Calculated properties

BLYP gives BaLa5S8 (I-4) (remark: doubtful: it includes the strain energy of another functional's geometry) a formation energy of -2.23 eV/atom.